Cs3PS3 (space group R3m), neutral Cs vacancy, 28-atom cell, from the pure elements by MACE-MPA-0 (machine-learned potential) => energy of formation 1.33 eV
filled skutterudite YFe4P12 by MACE-MPA-0 (machine-learned potential) => Voigt–Reuss–Hill shear modulus 113.7 GPa, modulus of elasticity (Hill average) 281.2 GPa, elastic modulus C11 357.1 GPa, elastic modulus C12 88.34 GPa, elastic modulus C44 101.7 GPa, Poisson's ratio from the Hill-averaged bulk and shear moduli 0.237
orthorhombic Fe5CoPt4 (110) (space group Pmmm), film 8.6 angstroms in thickness by EAM (force field) => specific surface energy 2.34 J m-2
orthorhombic AgHS (110) (space group Ama2), film 10.8 angstroms in thickness by PBEsol+D3(BJ) => calculated energy band gap 1.45 eV
TiNbSb (space group I4mm) by r2SCAN => volume per atom 18.6 Å^3/atom
Y6As2PTe3 (space group P-1) by r2SCAN => unit cell dimension a 4.175 angstrom, unit-cell edge length b 8.547 angstrom, lattice constant c 9.514 angstrom
rhombohedral CrZrCN (11-20) (space group R3m), film 6.3 angstroms in thickness by PET-OMat-S (machine-learned potential) (remark: not the ground state) => specific surface energy 2.19 J m-2
monoclinic Fe3Co2Ni3B4 (space group Cm) by PBEsol => magnetization M 0.63 Bohr magnetons per atom